First-principles data

rock-salt PbSe (space group #225), tellurium on the lead site, 1 out of 16; r2SCAN meta-GGA (remark: doubtful: the moment doesn't fit the electron count, so bands are partly filled on this k-mesh); net spin moment of the cell 1 μB; largest spin moment on one atom 0.467 μB
alpha-ZrSi, (110) slab, 5.0 Å thick layer; DFT (PBEsol); density of states within about 0.2 eV of the Fermi level 0.579 states/eV per atom
Fe3CoPt4 (space group P4/mmm); r2SCAN meta-GGA; net moment 1.64 μB/atom
Pb₄SnS₅ (space group #87), (110) slab, 19.7 Å thick layer; HISS (remark: doubtful: it includes the strain energy of another functional's geometry); surface energy 0.18 J/m2